According to harmonic transition-state theory on r2SCAN+rVV10//rev-vdW-DF2, the reaction TiCpCl3* → TiCl3* + (Cp)* on Al-terminated γ-TiAl(110) precovered with 6.6 H per nm² (1.37 nm² cell) (remark: the same calculation in rev-vdW-DF2 missed its lab check on clean surfaces' barriers; the energy of spin polarization is rev-vdW-DF2's; the layer rearranges into a lower form than its reference; counts from the reactant's rearranged layer; the top may be too high, as its layer is in a higher form than the reactant's; DFT didn't follow the whole path; the slab's lower magnetic state isn't used; may be too fast, as any rise to the separated fragments isn't counted) has a decadic logarithm of the forward rate coefficient in s⁻¹ at 200 °C of 1.9, a decadic logarithm of the forward rate coefficient in s⁻¹ at 300 °C of 3.8 and a decadic logarithm of the forward rate coefficient in s⁻¹ at 400 °C of 5.2.

At the LDA on r2SCAN+rVV10 geometries level, a shorted capacitor of polar (Pca21) ZrO2 (001) between Ti-ended TiN(111) electrodes (8 cation planes thick, rock-salt TiN strained to fit the film, abrupt single-domain model, polarization counted from cubic fluorite, with 1/2 O added for each outermost cation at its top interface, at the top electrode) (remark: the same calculation in r2SCAN+rVV10 missed its lab check; a band edge is near the Fermi level in r2SCAN+rVV10, so carriers may spill into the film; electrons in the film probably pin an interface's barrier; includes any change in the interface's bonding) shows a switching-induced shift of the electron injection barrier (P away from minus toward the electrode) of 0.17 eV.

At the PBEsol level, wurtzite ZnO containing 25 at.% calcium relative to total cations ((0001) film at +2% biaxial strain, one quasi-random Zn36Ca12O48 cell) (remark: not checked against measurements) shows a c-axis longitudinal speed of sound under open-circuit conditions of 5.69 km s⁻¹.

At the r2SCAN level, an O atom (bonded to 3 In at 2.05 to 2.16 Å) in amorphous phase of In-Ga-Zn-O with 2:3:1 cation stoichiometry (defect-free, quenched sample 5) (remark: such values missed their lab check; a learned potential made the glass) shows a C_Q (e²qQ/h) of ¹⁷O of 4.07 MHz and an asymmetry parameter of the nuclear quadrupole interaction of 0.46.

According to LC-ωPBE-D3(BJ)/SMD//B3LYP-D4, aqueous-phase scission of the zirconium–oxygen bond in Zr(OH)3-OZr(OH)3 (a molecular model for ZrO2) by H3PO4 (no further explicit waters, etchant at 1 mol/L, a path on which the metal first binds the new group) (remark: this method missed its lab check; the metal has fewer neighbors than in many solids, so may react far more easily than its film; the metal may hold too few waters; ωB97M-V's barriers on metals are below measured ones; forms with a further bridge, which can be much lower, were left out) has a Gibbs energy of activation at 25 °C taken as the largest increase from the reactants or any preceding minimum on or off the reaction path of 54.2 kJ/mol and a lg(k/s⁻¹) per bond from Eyring theory at 25 °C and c(etchant) = 1 mol/L of 3.3.

At the HSE06-D3(BJ)//r2SCAN+rVV10 level, the reaction Cu(tfac)* → Cu vacancy + Cu(tfac)(g) (tfac = trifluoroacetylacetonate) at a top Cu atom (originally bonded to 3 Cl) on (110) surface of CuCl (1.60 nm² cell) (remark: not checked against measurements; the whole slab distorted, so it may not be the real surface) shows an energy change on desorption of the etch product of 2.26 eV.

According to HSE06 on r2SCAN geometries, an O atom (bonded to 1 Ga and 3 Zn; 3.44 Å from the defect) at interstitial H (charge -1; as a hydroxyl; nearest metals Zn at 2.4 Å, Zn at 2.4 Å, Ga at 2.5 Å, Zn at 2.9 Å and Zn at 3.1 Å) in amorphous Ga-Zn-O with Ga:Zn = 1:2 (remark: such values missed their lab check; a learned potential made the glass; metals trap two of the electrons, and in HSE06 such forms are almost never as stable as charge +1; includes a lasting rearrangement of the glass; the sign means little, as η is near 1) has a C_Q (e²qQ/h) of ¹⁷O of 2.63 MHz.

According to r2SCAN, the scandium-carbon pair (Sc_Hf–C_O) in ordered Hf0.5Zr0.5O2 (Pc, monoclinic) (polar orthorhombic phase, Hf and Zr in alternate (001) planes, charge +1, on the O site with 2 Hf at 2.04 to 2.13 Å and 1 Zr at 2.17 Å, atom: C with 2 O at 1.44 to 1.56 Å, 1 Zr at 2.17 Å, 1 Sc at 2.24 Å and 1 Hf at 2.37 Å, part of the defect) (remark: the ground state's spin is unsure) has a ground-state partial charge on carbon from Bader analysis of -0.04 e.

According to transition-state theory on r2SCAN+rVV10, a single Pd adatom on bare NiSi(010), in the setting Pnma, whose b is the shortest axis (remark: this method missed its lab check on barriers; a lower route may have been missed; the thin slab distorts; the surface is metastable, as it has a lower form) has a k_hop,2 per path, second-easiest direction (T = 25 °C) of 1.4e-18 s⁻¹, a k_hop,2 per path, second-easiest direction (T = 100 °C) of 1.9e-12 s⁻¹, a k_hop,2 per path, second-easiest direction (T = 250 °C) of 1.9e-05 s⁻¹ and a k_hop,2 per path, second-easiest direction (T = 400 °C) of 0.14 s⁻¹.

According to harmonic transition-state theory on rev-vdW-DF2, MoOCl4* → MoOCl3* + Cl* on Mo(110) precovered with 14.3 Al/nm² (1.12 nm² cell) (remark: this method missed its lab check on clean surfaces' barriers; it may split as it lands; may be too fast, as any rise to the separated fragments isn't counted) has a decadic logarithm of the forward rate coefficient in s⁻¹ at 200 °C of 10.5, a decadic logarithm of the forward rate coefficient in s⁻¹ at 300 °C of 10.8 and a decadic logarithm of the forward rate coefficient in s⁻¹ at 400 °C of 11.0.

According to r2SCAN+rVV10//rev-vdW-DF2, the reaction N2O* → NO* + N* on Ru(0001) precovered with 1.3 cod per nm² (1.59 nm² cell, cod: 1,5-cyclooctadiene) (remark: not checked against measurements) has a reaction energy with each species adsorbed separately of -2.21 eV.

According to PBEsol, P randomly substituted for Al in cubic Al3Sc (Pm-3m, cubic) (12.0 per 100 lattice sites, or 16% of the Al sites) has a N(EF) of 0.40 states/(eV atom).

At the r2SCAN molecular dynamics level, one impact of a neutral 25 eV Ar atom on β-Si3N4(0001) functionalized with 6.0 Si–H bonds per nm² and 6.0 NH per nm² (incident along the normal, on a line that passes 0.10 Å from H 0.6 Å above the top and 0.53 Å from N 0.2 Å below the top, slab at 0 K, depths below the host's highest atom, negative above it) (remark: one trajectory, not a mean) shows a rise in potential energy 210.8 fs into the simulation of 5.69 eV and a rise in potential energy 251 fs into the simulation of 4.06 eV.

According to r2SCAN, a single arsenic vacancy near the interface of fully strained In0.5Ga0.5P on (001)-oriented GaAs (2.1 Å into the GaAs from interface 1, at a site bonded to 4 Ga, Fermi level at the VBM of GaAs, against grey As) (remark: one site in one model; includes a wider rearrangement of the stack; not checked against measurements) has a defect formation energy E_f for q = -2 of 5.10 eV.

At the r2SCAN+rVV10 level, a slab model of the orthorhombic Pbcn ZrO2 (010) surface (free-standing, 6 cation layers) (indexed on a 5.0 × 5.6 × 5.2 Å cell, with 1 H2O taken up on each face per 26 Å² cell) (remark: not checked against measurements; the Pbcn crystal isn't quite a minimum; it may have no barrier to the lower form; only metastable) shows a ⟨M–O⟩ bond length of 2-coordinated surface O atoms of 1.96 angstrom, an average Bader charge of 2-fold coordinated surface O of -1.25 e, a ⟨M–O⟩ bond length of 3-coordinated surface O atoms of 2.11 angstrom, an average Bader charge of 3-fold coordinated surface O of -1.35 e, a mean cation–OH bond distance for 1-fold coordinated OH at the surface of 2.02 angstrom and a mean net Bader charge of OH attached to 1 cation at the surface of -0.66 e.

At the r2SCAN on HSE06 geometries level, silver at the gallium position (Ag_Ga) in GaN (charge +1, spin 3/2, about C3v symmetry, nucleus: Ga with 4 N at 1.94 to 1.95 Å, 3.23 Å from the atom with the most spin, mean of 3 alike) shows a ⁶⁹Ga quadrupole coupling constant of 9.59 MHz and an atomic spin population (Voronoi partitioning) of -0.001 electrons.

At the PBEsol on rescaled r2SCAN geometries level, a free-standing (001) slab, 1.17 nm thick, of tetragonal MoSi2 (I4/mmm, tetragonal) (9 atomic layers, both faces Si-terminated and cut 1.29 Å above the next Mo layer, with 9.7 N atoms/nm² adsorbed in an ordered layer on the top face, 300 K, current along [110]) (remark: not checked against measurements) shows a width-normalised Sharvin conductance GSh/W of 6.54 G₀/nm, a ballistic Landauer conductance per cross-sectional area G/A of 0.433 ×10¹⁵ S/m², an area-normalized ballistic conductance relative to bulk of 3.56, a conductivity ratio σ/σ_bulk assuming equal, constant relaxation times of 2.44 and a ballistic conductance normalised by that of the bare film for the same transport direction of 1.67.

According to RPBE//rev-vdW-DF2, the surface reaction AlH(CH3)2(a) → AlH(CH3)(a) + CH3(a) on Al-terminated θ-CuAl2(001) in the presence of preadsorbed I (6.8 atoms nm⁻²) (1.46 nm² cell) (remark: this method puts whole depositions too far uphill; the surface itself rearranges; an adsorbed state may be short-lived) has a reaction energy with each species adsorbed separately of 0.12 eV.

According to HSE06, Mg on Si's site next to Sc on Si's site in 4H-SiC (P63mc) (4H polytype, charge -1, spin 1, on the hexagonal site of Si and the quasi-cubic site of Si, about C1 symmetry, nucleus: C with 3 Si at 1.82 to 1.84 Å and 1 Mg at 2.06 Å, 3.24 Å from the atom with the most spin) (remark: the ground state is unsure) has an isotropic ¹³C hyperfine coupling constant of 9.04 MHz, a dipolar ¹³C hyperfine coupling constant T (A∥ = a_iso + 2T) of 6.69 MHz, an atomic spin population (Voronoi partitioning) of 0.135 electrons, a spin-up minus spin-down s occupation in the atom's PAW sphere of 0.005 electrons and a site-projected net spin of p character (PAW sphere) of 0.077 electrons.

At the r2SCAN ΔSCF level, an O atom (neighbours Zn at 1.97 Å (which has 4 O), In at 2.04 Å (4 O), In at 2.10 Å (6 O); 2.36 Å from the defect) at interstitial H (charge -1; as H on metal; nearest metals Zn at 1.6 Å, Zn at 1.7 Å, Zn at 2.0 Å, Zn at 2.6 Å and Zn at 3.4 Å) in amorphous In-Zn-O with In:Zn = 1:3 (remark: not checked against measurements; a learned potential made the glass; usually not the lowest form at this charge; without the cell's charged background, about 0.2 eV higher per unit of positive charge) shows a ΔBE(O 1s) relative to the O mean in the defect-free film of -0.50 eV.

According to optB86b-vdW on r2SCAN geometries, Re_i migration in hexagonal TaN (P-6m2, hexagonal) (remark: not checked against measurements) has a migration energy in the (001) plane of 1.23 eV, a migration energy for three-dimensional diffusion of 2.89 eV and a transition-state solution energy of Re, highest saddle, vs. elemental bulk Re of 14.77 eV.

At the HSE06 on r2SCAN geometries level, an O atom (bonded to 2 In and 1 Zn; 2.39 Å from the defect) at an O vacancy holding one H (charge -1; as H on metal; the missing O was bonded to 4 In; nearest metals In at 1.8 Å, In at 2.1 Å, In at 2.5 Å, In at 2.5 Å and Ga at 3.4 Å) in amorphous phase of In-Ga-Zn-O with 4:1:1 cation stoichiometry (remark: such values missed their lab check; a learned potential made the glass; it may ionize in a larger cell; metals trap two of the electrons, and in HSE06 such forms are almost never as stable as charge +1) shows a C_Q (e²qQ/h) of ¹⁷O of 5.82 MHz.

At the transition-state theory with Eckart tunneling on PBE0-D3(BJ)//ωB97X-D3(BJ) level, the gas-phase protolysis Ni(dmap)2 + N2H4 → Ni(NH2NH)(dmap) + Hdmap (Hdmap: 1-dimethylamino-2-propanol, dmap: 1-dimethylamino-2-propoxide) (remark: the same calculation in ωB97M-V missed its lab check on rates; spin-contaminated; part of the path wasn't followed, so the barrier may be higher) shows a log10 rate constant (cm3 molecule-1 s-1, 100 °C, high-P limit) of -22.4, a log10 rate constant (cm3 molecule-1 s-1, 200 °C, high-P limit) of -20.7, a log10 rate constant (cm3 molecule-1 s-1, 300 °C, high-P limit) of -19.5 and a log10 rate constant (cm3 molecule-1 s-1, 400 °C, high-P limit) of -18.7.

According to G₀W₀@r2SCAN + r2SCAN relaxation energies, silver at the silicon position (Ag_Si) in orthorhombic Si2CN4 (Aea2, orthorhombic) (remark: less sure for a partly filled d or f shell; an unsure finite-size correction; the host's gap may be too narrow; not converged with the cell's size; not checked against measurements) has a (2−/3−) level relative to the valence band maximum of 4.20 eV.